DFT results

[DD-RSH-CAM] alpha-gallium(III) oxide (R-3c), K_{Ga} (remark: this charge state isn't settled): nearest-neighbour K–O distance, charge state +4 = 2.28 Å, Δr(K) from the lattice site, q = +4 = 1.17 Å, nearest-neighbour K–O distance, charge state +3 = 2.34 Å, Δr(K) from the lattice site, q = +3 = 1.00 Å
[r2SCAN] HfSiO4 (I41/amd), K on Si's site: nearest-neighbour K–O distance, charge state -3 = 2.20 Å, Δr(K) from the lattice site, q = -3 = 0.94 Å